vdW-DF-C09 gives trigonal NbMoSeTe3 (P3m1, trigonal) an atomic volume of 24.3 Å³/atom.